r2SCAN-D4//ωB97X-D3(BJ) run on ReI + I⁻ channel of DEA to gaseous ReI2 (remark: not checked against measurements; a ground state's spin is unsure) finished: thermochemical threshold E_th(0 K) = 0.46 eV
optB88-vdW//rev-vdW-DF2 run on Ru(10-15) with adsorbed O2 (remark: the same calculation in rev-vdW-DF2 missed its lab check; some starts fell apart, so it may be short-lived) finished: binding energy to the surface (negative if bound) = -2.86 eV, formation energy (reference species: H2O(g), H2(g)) = 1.91 eV
PBEsol ΔSCF on r2SCAN+rVV10 geometries run on NH2/NH-terminated β-Si3N4(0001) with 6.0 NH2 nm⁻² and 6.0 NH nm⁻², Ta atom (bonded to 5 Cl, and to N of the surface) of intact adsorbed TaCl5, coverage 0.67 per nm² (remark: not checked against measurements; a bond of the surface opens; less sure, as electrons probably drifted into a level that the hole pulls down; less sure for a transition metal in a compound) finished: Ta 4f7/2 core-level shift with respect to Ta bound to 5 Cl atoms in gaseous TaCl5 = -3.96 eV
optB88-vdW//rev-vdW-DF2 run on SiH(ads) on Mo(111), 1.2 nm² cell (remark: lies above a mixture of thinner and denser layers in rev-vdW-DF2) finished: E_f per adsorbate at 3.3 nm⁻² (average, referenced to SiH4(g) and H2(g)) = -2.00 eV
HSE06-D3(BJ)//r2SCAN+rVV10 run on pristine Si(001)(2×1), reaction SiH3Cl(g) → SiH2Cl* + H* (dissociative adsorption) at facing atoms of two dimer rows (bare Si and bare Si), 2.36 nm² cell (remark: not checked against measurements) finished: reactant adsorption energy (negative if bound) = -0.60 eV
HSE06 ΔSCF on r2SCAN+rVV10 geometries run on amorphous HfO2 with a surface OH density of 6.7 nm⁻², Hf atom (bonded to 4 O, and to 3 O of the surface) of intact adsorbed Hf(OMe)4, coverage 0.84 per nm² (remark: not checked against measurements; one small patch, and a learned potential made the glass; less sure for a transition metal in a compound) finished: core-level Hf 4f7/2 binding-energy shift (relative to Hf bonded to 4 O in gaseous Hf(OMe)4) = -0.23 eV
ωB97M(2)//PBE0-D3(BJ) run on gas-phase reaction VOCl3 + NH3 → VOCl2(NH2) + HCl (remark: not checked against measurements; the barrier from the reactants' complex may be much higher) finished: enthalpy of activation at 298 K (one step, relative to separated reactants) = 83.3 kJ mol⁻¹
DFT (r2SCAN) run on amorphous InGaZnO_x (In/Ga/Zn molar ratio 5/1/6), Zn atom (bonded to 4 O; 3.08 Å from the defect) at interstitial H (charge -1; as a hydroxyl; nearest metals Zn at 2.4 Å, In at 2.6 Å, In at 2.8 Å, In at 2.9 Å and In at 3.1 Å) (remark: such values missed their lab check; a learned potential made the glass; metals trap two of the electrons, and in HSE06 such forms are almost never as stable as charge +1; includes a lasting rearrangement of the glass) finished: QCC C_Q for Zn-67 = -14.0 MHz, asymmetry parameter of the nuclear quadrupole interaction = 0.22
ωB97X-D3(BJ) run on gas-phase ligand-exchange reaction AlH(CH3)2 + SiH2I2 → AlH(CH3)I + SiH2ICH3 finished: Al–I internuclear separation for the new bond in the first-listed product = 2.46 angstrom, Mayer bond order of the new Al-I bond in the first product = 1.16, first product's Hirshfeld charge on aluminum = 0.49 e
optB88-vdW//rev-vdW-DF2 run on PH3 adsorbed on Al/Ni-terminated NiAl(110) (remark: the same calculation in rev-vdW-DF2 missed its lab check) finished: binding energy to the surface (negative if bound) = -0.89 eV
CCSD(T)//ωB97X-D3(BJ) run on AsH(CF3)⁻ + H dissociation channel of electron attachment to an isolated AsH2(CF3) molecule (remark: not checked against measurements) finished: thermochemical threshold E_th(0 K) = 1.17 eV
optB88-vdW on rev-vdW-DF2 geometries run on anatase-type TiO2 with a clean exposed (101) plane, ordered monolayer of the alcohol C8H18O (R-OH → RO* + H*, R = octyl, H* on a surface anion), 5.17 molecules per nm², 2 per cell (remark: this kind of calculation missed its lab check; such changes were mostly too negative; protons moved, so the layer isn't quite the equation's product) finished: coating-induced vacuum level shift without band bending = -1.78 eV
r2SCAN+rVV10//rev-vdW-DF2 run on O adatom overlayer on Ir(211), 1.09 nm² cell finished: E_f per adsorbate at 14.6 nm⁻² (average, referenced to O2(g)) = -1.58 eV, E_f per adsorbate at 16.4 nm⁻² (average, referenced to O2(g)) = -1.49 eV
RPBE run on C1 (CaF2-type) NiSi2 with Cl substituted on Si sites at the Σ11 (113)[1-10] symmetric tilt grain boundary, one solute atom per 0.72 nm² (remark: not checked against measurements) finished: change in Griffith work of interfacial separation per solute atom (Rice-Wang, negative if embrittling), solute at the energetically preferred site on either fracture surface = -2.04 eV
transition-state theory on rev-vdW-DF2//r2SCAN+rVV10 run on amorphous Al2O3 with 7.2 OH per nm², trichloro(cyclopentadienyl)hafnium adsorbed, 1.11 nm² cell (remark: not checked against measurements; includes a surface proton's move; one patch of a glass that a learned potential made; the slab has a lower form) finished: Arrhenius activation energy of molecular desorption at 250 °C = 1.42 eV, log10 of the first-order rate constant for molecular desorption in s⁻¹ at 150 °C = 2.0, log10 of the first-order rate constant for molecular desorption in s⁻¹ at 250 °C = 5.2, log10 of the first-order rate constant for molecular desorption in s⁻¹ at 350 °C = 7.4, log10 of the first-order rate constant for molecular desorption in s⁻¹ at 450 °C = 9.0
r2SCAN-D4//ωB97X-D3(BJ) run on process CH2(SiCl3)2(g) + e⁻ → SiCl3CHSiCl3(g) + H⁺(g) + 2e⁻, parent molecule: bis(trichlorosilyl)methane (remark: not checked against measurements) finished: thermochemical threshold E_th(0 K) = 17.66 eV
HISS run on an N dangling bond (backed by three Ga) near the interface of Si3N4 on the polar faces of GaN, 0.8 Å into the GaN from interface 2, the N face, (000-1), of GaN against Si3N4, total charge +1, reaction: N-H + H on an anion → bare N + H2 (remark: one path at one site in one model; the end is hardly a minimum; a lower spin state wasn't relaxed; not checked against measurements) finished: E_final − [E(isolated DB⁰) + E(H2, gas) + E(h⁺ at GaN VBM)] = -0.46 eV
r2SCAN on HSE06 geometries run on low quartz (SiO2), defect pair of a magnesium dopant on a silicon site and an arsenic dopant on a silicon site, charge 0, spin 1/2, about C1 symmetry, nucleus: Si with 4 O at 1.61 to 1.63 Å, 3.77 Å from the atom with the most spin (remark: HSE06, which gave the structure, may spread the hole too far; the isotropic part lacks core polarization) finished: ²⁹Si Fermi contact term = 17.1 MHz, anisotropic ²⁹Si hyperfine constant b (A∥ = a + 2b) = -1.17 MHz
B2GP-PLYP-D3(BJ)//ωB97X-D3(BJ) run on gaseous Zr(NEt2)2, name: bis(diethylamido)zirconium (remark: not checked against measurements; a ground state's spin is unsure; spin-contaminated) finished: vertical electron affinity = 0.11 eV, adiabatic electron affinity (EA_a) = 0.28 eV
DFT-PBEsol run on tetragonal (P42/nmc) HfO2 with Ti on 6.25% of the cation sites, clamped to the polar phase's (111) plane at -3% biaxial strain, in its own lowest orientation, one quasi-random Hf30Ti2O64 cell (remark: the same calculation in r2SCAN+rVV10 missed its lab check; the tetragonal cell is distorted, and is tetragonal only on average) finished: energy relative to the polar orthorhombic Pca2_1 film = -23.0 meV per formula unit
detailed balance with unit sticking on rev-vdW-DF2 run on NH3 on Si-terminated hexagonal MoSi2(10-11) (remark: this method missed its lab check on binding energies) finished: log₁₀ of the desorption rate coefficient in s⁻¹ at 200 °C = 7.0, log₁₀ of the desorption rate coefficient in s⁻¹ at 300 °C = 8.5, log₁₀ of the desorption rate coefficient in s⁻¹ at 400 °C = 9.5
scalar-relativistic CCSD(T) run on pair of neutral K and Pb atoms in vacuum, lowest electronic state found, relative to the separate atoms (remark: not checked against measurements) finished: E_int at R = 0.45 Å = 2977.6 eV, E_int at R = 0.6 Å = 1247.2 eV, E_int at R = 0.7 Å = 738.9 eV, E_int at R = 0.8 Å = 452.1 eV, E_int at R = 0.9 Å = 288.4 eV
r2SCAN + Boltzmann transport with electron-phonon scattering run on Hf2Pd (I4/mmm, #139) (remark: this method missed its lab check on Hall coefficients for a constant mean free path) finished: ordinary low-field Hall coefficient R_H for B ∥ a at 295 K (negative for electrons) = 3.01 ×10⁻¹⁰ m³/C, weak-field ordinary Hall constant at 295 K for a c-axis field (positive if hole-like) = -3.01 ×10⁻¹⁰ m³/C, directionally averaged low-field Hall coefficient R_0 at T = 295 K = 1.00 ×10⁻¹⁰ m³/C, Hall mobility μ_H limited by electron-phonon scattering (T = 295 K, from orientationally averaged quantities) = 6.0 cm² V⁻¹ s⁻¹
optB88-vdW//rev-vdW-DF2 run on reaction NH* + O* → OH* + N* on Si-terminated C49-TiSi2(021) (axes a < c < b) (remark: not checked against measurements) finished: reaction energy at infinite separation of the adsorbed species = 0.40 eV
DFT (LDA) run on ZrO2 (polar orthorhombic Pca2₁) doped with Zn on 9.38% of the cation sublattice and charge-balanced by vacancies on 4.69% of O sites, stress-free, one quasi-random Zr29Zn3O61 cell, single domain, axis 1 the long one and 3 along the polarization as counted from fluorite (remark: not checked against measurements) finished: piezoelectric stress coefficient e33 = -1.10 C/m², piezoelectric stress coefficient e31 = -0.40 C/m², piezoelectric stress coefficient e32 = -1.34 C/m², piezoelectric stress coefficient e15 = -0.08 C/m², piezoelectric stress coefficient e24 = 0.70 C/m²
PBE0-D3(BJ)/SMD//B3LYP-D4 run on aq. Br2 oxidation of Ge(SiH3)(OH)2-SiH3 (Ge-Si bond, SiGe cluster model), 3 further explicit waters, etchant at 1 mol/L, one-step oxidation (remark: this method missed its lab check) finished: complexation free energy at 25 °C (reactant complex minus separated reactants) = 20.4 kJ mol⁻¹, Gibbs free energy of the transition state (Ge–Br and Si–Br formation, Ge–Si and Br–Br cleavage) relative to the separated reactants at 25 °C = 59.8 kJ mol⁻¹, Gibbs energy ΔG of the post-reactive complex relative to the reactants at infinite separation (25 °C) = -279.9 kJ mol⁻¹
DFT-PBEsol run on interfacial W in the Ru(0001)/Ti-TiN(111) coincidence interface (Ti-terminated TiN), one solute atom per 1.01 nm², matched at 16:13 surface cells, rotated by 13.9°, TiN strained by 0.3% and 0.3% (remark: the same calculation in r2SCAN missed its lab check; an idealized interface, with no sites tried inside the TiN; the conductor would break within itself first) finished: Rice-Wang change in cleavage work per impurity atom (negative when embrittling), impurity left on the TiN side of the cleaved interface = 3.31 eV
B2GP-PLYP-D3(BJ)//ωB97X-D3(BJ) run on the gas-phase dissociative electron attachment e⁻ + RuO2I → RuOI⁻ + O (remark: not checked against measurements) finished: thermochemical threshold E_th(0 K) = 3.06 eV
r2SCAN+rVV10 with HSE06 band edges run on α-GeTe (R3m), Si on Ge's site, with the pure elements as reservoirs (remark: not checked against measurements) finished: ΔH_f (E_F = E_VBM + E_g/2) = 0.57 eV, favoured charge state with the Fermi energy at the middle of the band gap = 0.00 e
DFT (r2SCAN) run on amorphous InGaZnO_x (In/Ga/Zn molar ratio 1/4/1), O atom (bonded to 1 In and 2 Ga; 3.00 Å from the defect) at interstitial H (charge +1; as a hydroxyl; nearest metals Ga at 2.5 Å, Ga at 2.5 Å, Ga at 2.7 Å, Ga at 2.7 Å and Ga at 2.8 Å) (remark: not checked against measurements; a learned potential made the glass; without the cell's charged background, about 0.2 eV higher per unit of positive charge; with the core hole its sign may differ) finished: initial-state O 1s core-level binding energy shift relative to the O average in the defect-free film = -0.06 eV, initial-state O 1s core-level shift (CLS) from the same atom's binding energy in the pristine structure = 0.17 eV
B3LYP-D4/C-PCM run on silicon nitride cluster model Si(NH2)2F-N(SiH3)2 in the second intermediate state of its Si–N bond-breaking reaction with H3PO4 in water, 3 further explicit waters, etchant at 1 mol/L, associative path; at this point: adduct finished: r(Si–N_leaving) = 1.729 angstrom, new Si–O bond length = 1.648 angstrom, bond angle between the newly attached and departing groups = 113 degrees
DFT (r2SCAN) run on P63mc phase of ZnO incorporating 1.2×10²¹ Y atoms per cm³ in place of 2.78% of its Zn atoms, periodic array of neutral dopants, at the undoped r2SCAN lattice, no spin-orbit coupling (remark: not checked against measurements) finished: Fermi energy measured from the bottom of the conduction band in the dopant-free host with as many added electrons and a uniform neutralizing background = 1.222 eV